Computed values

Magnéli phase V5O9 / r²SCAN+U / Li insertion capacity: 66 mAh/g